Q: What does RPBE give for fluorite CoSi₂ Σ3 (112)[11̄0] symmetric tilt grain boundary with Mn replacing Co (number of solute atoms per unit GB area = 0.96 nm⁻²) (remark: not checked against measurements)?
A: The E_seg at the most stable site vs. the same site type in bulk CoSi₂ (negative if bound) is -0.61 eV.

Q: What does r²SCAN+rVV10 give for an F atom (bonded to C, and to Hf of the surface; one of 2 alike) of intact adsorbed CHF3 on bare m-HfO₂(001) surface (θ = 0.95 nm⁻²) (remark: the surface is metastable, as it has a lower form; a bond of the surface opens)?
A: The d_F-C is 1.35 angstrom, the d(F–Hf_surf) is 2.60 angstrom and the Δz above the uppermost heavy atom of the adsorbate-free surface is 1.2 angstrom.

Q: What does G0W0@ωB97X-D3(BJ)//ωB97X-D3(BJ) give for gaseous Zn(CF3)2 (name: bis(trifluoromethyl)zinc) (remark: not checked against measurements)?
A: The ionization energy of occupied level 14, counted from the highest, degenerate levels grouped is 38.0 eV and the ionization energy of occupied level 15, counted from the highest, degenerate levels grouped is 40.4 eV.

Task: estimate the DFT-HSE06 result for aluminum substituting for silicon paired with fluorine substituting for oxygen (Al_Si–F_O) in α-quartz SiO₂ (lowest-energy configuration for each charge state) (remark: the supercell may bias an open shell's anisotropy; not checked against measurements).
Answer: ΔEf (q = +1, EF = E_VBM) at a hydrostatic volume change ΔV/V0 = -1.5% 31 meV, ΔEf (q = +1, EF = E_VBM) at a hydrostatic volume change ΔV/V0 = +1.5% -28 meV, strain-induced shift in formation energy under -2% in-plane biaxial strain on (001), q = +1, EF = E_VBM 86 meV, strain-induced shift in formation energy under +2% in-plane biaxial strain on (001), q = +1, EF = E_VBM -73 meV, change in defect formation energy at -1% strain under uniaxial stress along [100] for charge state +1, most favorable orientation, Fermi level at the VBM -5 meV and change in defect formation energy at +1% strain under uniaxial stress along [100] for charge state +1, most favorable orientation, Fermi level at the VBM -32 meV

Q: What does harmonic transition-state theory on rev-vdW-DF2 give for the decomposition of adsorbed Al(CH₃)₂Cl to adsorbed Al(CH₃)₂ and adsorbed Cl on aluminum-terminated Al₃Ti(110) with 17.1 preadsorbed aluminum atoms per square nanometer (1.4 nm² of surface per periodic cell) (remark: this method missed its lab check on clean surfaces' barriers; may be too fast, as any rise to the separated fragments isn't counted)?
A: The lg(k_fwd/s⁻¹) at 200 °C is 9.3, the lg(k_fwd/s⁻¹) at 300 °C is 10.0, the lg(k_fwd/s⁻¹) at 400 °C is 10.5 and the log10 of the reaction probability per incident gas molecule at 300 °C is -0.1.

Q: What does BEEF-vdW on rev-vdW-DF2 geometries give for an ordered monolayer of the thiol C18H38S (R-SH → RS* + ½ H2, R = octadecyl) on clean θ-TaN(0001) slab terminated in Ta (grafting density 4.48 molecules/nm², 1 per simulation cell) (remark: this kind of calculation missed its lab check; such changes were mostly too negative)?
A: The work function shift relative to the uncoated surface is -1.86 eV.

Task: estimate the DFT-r2SCAN result for GaN:Sn (P6_3mc, N_Sn = 6.1×10²⁰ cm⁻³, substitutional on 1.39% of the N sublattice) (periodic dopants in charge state q = 0, undoped lattice parameters from r2SCAN, w/o SOC) (remark: not checked against measurements).
Answer: calculated lowest minority-spin in-gap impurity band centre, E − E_VBM 1.30 eV, calculated bottom of the lowest-lying minority-spin impurity band within the bandgap, relative to the VBM 1.25 eV, calculated E_top − E_VBM of the lowest minority-spin in-gap impurity band 1.32 eV, lowest in-gap impurity-band occupancy (minority spin) 100 %, share on Sn of the lowest minority-spin impurity band in the gap 33 % and projection of the lowest minority-spin in-gap impurity band onto the atoms adjacent to Sn 23 %

Q: What does optB88-vdW//rev-vdW-DF2 give for the dissociation of adsorbed SiH₃CH₃ into adsorbed CH₃ and SiH₃ on the Co/Si-terminated CoSi(100) surface bearing 1.9 cyclopentadienyl (Cp) per nm² (1.56 nm² of surface per periodic cell) (remark: the same calculation in rev-vdW-DF2 missed its lab check on clean surfaces' barriers; it may split as it lands)?
A: The activation energy from the adsorbed reactant is 1.11 eV.

Task: estimate the PBEsol on HSE06 geometries result for germanium substituting for zirconium paired with niobium substituting for zirconium (Ge_Zr–Nb_Zr) in monoclinic ZrO₂ in P2₁/c (charge -2, spin 1/2, about C1 symmetry, nucleus: O with 1 Nb at 2.02 Å and 2 Zr at 2.11 to 2.16 Å, 2.02 Å from the atom with the most spin) (remark: the sign means little, as η is near 1).
Answer: e²qQ/h for ¹⁷O 1.45 MHz

Q: What does r²SCAN-D4//ωB97X-D3(BJ) give for the bimolecular gas-phase exchange InH₂Cl + AlH₃ → InH₃ + AlH₂Cl (remark: not checked against measurements)?
A: The enthalpy of reaction at 298 K is -39.2 kJ/mol.

Task: estimate the rev-vdW-DF2 result for F adsorbed on Al/Co-terminated CoAl(110) (F coverage 4.4 atoms/nm² (3 per cell), most weakly bound adatom at its most stable site, the rest staying adsorbed).
Answer: h_F above the clean-surface top atomic plane 1.29 angstrom, shortest F–Al distance 1.98 angstrom, shortest F–Co distance 2.11 angstrom, shortest distance from this fluorine atom to another fluorine atom of the layer 2.84 angstrom and Bader charge on F -0.88 e

Q: What does DFT-PBEsol give for the monoclinic P21/c phase of ZrO₂ with 3.12 cat.% Mg, a compensating O-vacancy site fraction of 1.56% and an uncompensated one of 3.12% (stress-free, Zr₃₁MgO₆₁ SQS supercell, one configuration) (remark: not checked against measurements)?
A: The ⟨ε^S⟩, static relative permittivity is 20.8, the ⟨ε∞⟩ is 6.03, the smallest principal value of εr^S (static) is 17.4, the intermediate principal static dielectric constant (strain-clamped) is 21.8 and the maximum principal static dielectric constant, strain-clamped is 23.1.

Q: What does DFT-r2SCAN give for beryllium diffusion via vacancies in IrSi in Pnma (substitutional on the Si site, paired with a Si vacancy, b < a < c setting) (remark: not checked against measurements; activation energies built on it missed their lab check)?
A: The diffusion barrier along [010] is 0.80 eV, the upper bound on the barrier to 3D long-range migration, Em is 1.44 eV and the peak energy of the highest impurity–vacancy exchange step, measured from the most strongly bound impurity–vacancy pair is 0.73 eV.

Q: What does r²SCAN+rVV10 give for the reaction AlCl3(g) → AlCl2* + Cl* (dissociative adsorption; AlCl2 goes to the C atom and Cl to the Si atom) at two bonded surface atoms (bare Si and bare C) on otherwise H-terminated 4H-SiC(112̄0) (calculated in a cell of 1.07 square nanometers) (remark: this method missed its lab check on barriers; a higher saddle may lie on the way; the saddle covers only a later part of the step)?
A: The ETS − EIS (activation barrier from the start of the path) is 0.00 eV and the energy of the transition state with respect to the infinitely separated reactants is -2.89 eV.

Task: estimate the RPBE//rev-vdW-DF2 result for Ni(CO)₄ on Al/Ni-terminated NiAl(110) with 12.8 preadsorbed Al atoms/nm² (0.94 nm² of surface per periodic cell) (remark: the same calculation in rev-vdW-DF2 missed its lab check on clean surfaces; the surface itself rearranges; an adsorbed state may be short-lived; the clean surface was searched harder than the layer).
Answer: ΔΔE_ads vs. clean surface (positive = weaker binding) 1.01 eV

Q: What does LAK on r²SCAN geometries give for CdTe (F-43m) with I replacing 6.25% of the Te atoms (9.0×10²⁰ cm⁻³) (neutral dopants in a periodic supercell, lattice constants fixed at the undoped r2SCAN+rVV10 values, without SOC) (remark: not checked against measurements)?
A: The relative band velocity at EF (doped/undoped, with the dopant-array band-folding correction) is 0.98, the spectral weight of the unfolded band at the Fermi surface is 96 %, the iodine admixture in the band at the Fermi energy is 2.9 % and the percentage contribution of the replaced atom to the undoped band at the Fermi level is 2.8 %.

Q: What does transition-state theory on rev-vdW-DF2//r²SCAN+rVV10 give for the reaction O-H* + O-AlCl2* → (O)2AlCl* + HCl (later ligand exchange; following O-H* + AlCl3 → O-AlCl2* + HCl; the grafted Al is bonded to one O and two OH of the surface) on amorphous Ta2O5 with 4.7 OH per nm² (1.27 nm² cell) (remark: r2SCAN+rVV10 missed its lab check on barriers; one patch of a glass that a learned potential made; the products lie above the transition state)?
A: The log10(k/s⁻¹) at 100 °C is 1.1, the log10(k/s⁻¹) at 200 °C is 3.7, the log10(k/s⁻¹) at 300 °C is 5.3 and the log10(k/s⁻¹) at 400 °C is 6.5.

Q: What does r²SCAN with HSE06 band edges give for hafnium substituting for gallium (Hf_Ga) in ordered Ga₀.₂₅Al₀.₇₅P in P4̄3m (ordered alloy, under the most favorable growth conditions for the defect, Δμ_Hf = -1.82 eV and Δμ_Ga = 0 eV relative to the elemental phases) (remark: not checked against measurements)?
A: The defect formation energy at the valence band maximum (q = +1) is 0.89 eV, the defect formation energy at the valence band maximum (q = -1) is 5.53 eV and the ΔHf (EF = E_VBM + Eg/2) is 2.04 eV.

Q: What does DFT-r2SCAN give for chlorine at the (112̄3)[11̄00] symmetric tilt grain boundary in hcp ruthenium (replacing Ru at the most compressed boundary site, coverage of one solute atom per 0.83 nm²) (remark: this method missed its lab check)?
A: The impurity segregation energy with respect to the substitutional position in bulk Ru (negative = attractive) is -0.31 eV.

Q: What does r²SCAN+rVV10 give for a free-standing (101) film of 8 cation layers cut from polar orthorhombic (Pca21) Hf0.5Zr0.5O2 (polar axis c, Hf and Zr in alternate planes, with 3 HF taken up on each face per 37 Å² cell) (remark: not checked against measurements; includes the effect of the field from its faces' net charge; it may have no barrier to the lower form; only metastable)?
A: The surface excess stress per side of the slab, parallel to the 5.04 Å cell axis (negative if compressive) is -1.09 N/m, the excess in-plane normal force per unit width per face perpendicular to the 5.04 Å cell edge (positive in tension) is -0.41 N/m and the magnitude of the excess shear force per unit length per face along the 5.04 Å cell edge is 0.46 N/m.

Q: What does RPBE//rev-vdW-DF2 give for RhO(CH₂CHCHCH₂) on Rh(100) (remark: the same calculation in rev-vdW-DF2 missed its lab check)?
A: The formation energy taking Rh(s), CH₄(g), H₂O(g) and H₂(g) as the reference states is 5.24 eV.

Task: estimate the PBEsol ΔSCF on r²SCAN+rVV10 geometries result for a C atom (in C11H10Co2O5; bonded to H, C and 2 Co) of the adsorbed product of the step CCTBA → CO* + C11H10Co2O5* (CCTBA dissociates at its Co-C bond) on clean Cu(111) surface (θ = 1.14 nm⁻²) (remark: not checked against measurements; the product may have lower forms).
Answer: core-level C 1s binding-energy shift (relative to C bonded to H, C and 2 Co in gaseous CCTBA, after adding the adsorbate-free surface's work function) -1.50 eV

Q: What does TASK give for an N vacancy close to the Si₃N₄/Al₀.₂₅Ga₀.₇₅N interface for the two polar orientations of Al₀.₂₅Ga₀.₇₅N (1.4 Å deep in Al₀.₂₅Ga₀.₇₅N, measured from interface 1 (metal-polar (0001) face of Al₀.₂₅Ga₀.₇₅N against Si₃N₄), 4 Ga neighbours) (remark: one site in one model; one charge is only metastable; the same calculation in HSE06 missed its lab check)?
A: The Fermi level position above the Al₀.₂₅Ga₀.₇₅N VBM where the stable charge state changes between +2 and +1 is -0.02 eV.

Q: What does LAK on r²SCAN geometries give for an In atom (bonded to 5 O; 3.83 Å from the defect) at an O vacancy holding one H (charge -1; as H on metal; the missing O was bonded to 3 In and 1 Zn; nearest metals In at 1.6 Å, In at 2.0 Å, Zn at 2.1 Å, In at 2.7 Å and In at 3.4 Å) in amorphous oxide with a metal composition of In:Ga:Zn = 5:1:3 (remark: such values missed their lab check, which had only other elements; a learned potential made the glass; it may ionize in a larger cell; metals trap two of the electrons, and in HSE06 such forms are almost never as stable as charge +1)?
A: The ¹¹⁵In NQCC (C_Q) is -226 MHz.